DFT results

Sr5Si2P6 (space group No. 55) / r²SCAN+SOC / energy separation of the spin-split valence bands 0.00 meV / k-linear spin-splitting coefficient of the valence band 0.00 eV Å / conduction-band spin splitting 0.00 meV / conduction-band spin-splitting coefficient α 0.00 eV Å
K2ZrSe2S (space group No. 15) / r²SCAN+SOC / energy separation of the spin-split valence bands 0.00 meV / k-linear spin-splitting coefficient of the valence band 0.00 eV Å / conduction-band spin splitting 0.00 meV / conduction-band spin-splitting coefficient α 0.00 eV Å